Calculated properties

r2SCAN with spin-orbit coupling, ΔSCF gives Lu2BeO4 (Pnma) (ion: Sb3+) a Stokes shift ΔS for Sb³⁺ ions of 1.70 eV.